{"formula": "NaCaAs", "sg": "Pnma", "xc": "r2SCAN", "electronic permittivity by r2SCAN": 6.51}
{"formula": "KY2CuS4", "sg": "Cmcm", "xc": "r2SCAN", "electronic permittivity by r2SCAN": 5.83}
{"formula": "AgCuSb2S4", "sg": "Pmn21", "xc": "r2SCAN", "electronic permittivity by r2SCAN": 11.10}
{"formula": "anatase TiO2", "sg": "I41/amd", "xc": "r2SCAN", "electronic permittivity by r2SCAN": 6.01, "experiment": "electronic permittivity = 6.25 (anatase, at 600 nm)"}
{"formula": "thallium(I) selenite (Tl2SeO3)", "sg": "Cm", "xc": "r2SCAN", "electronic permittivity by r2SCAN": 4.61}
{"formula": "Cs2MoO2F4", "sg": "Cm", "xc": "r2SCAN", "electronic permittivity by r2SCAN": 2.54}
{"formula": "CoTaO4", "sg": "P2/c", "xc": "r2SCAN", "electronic permittivity by r2SCAN": 7.25}
{"formula": "delafossite copper indium oxide", "xc": "r2SCAN", "electronic permittivity by r2SCAN": 4.99}
{"formula": "bismuth sulfide bromide (BiSBr)", "sg": "Pnma", "xc": "r2SCAN", "electronic permittivity by r2SCAN": 7.96}
{"formula": "Li2CaHfF8", "sg": "I-4", "xc": "r2SCAN", "electronic permittivity by r2SCAN": 2.24}
{"formula": "Ba3AsBr3", "sg": "P2/m", "xc": "r2SCAN", "electronic permittivity by r2SCAN": 4.55}
{"formula": "LaRhSe", "sg": "F-43m", "xc": "r2SCAN", "electronic permittivity by r2SCAN": 14.02}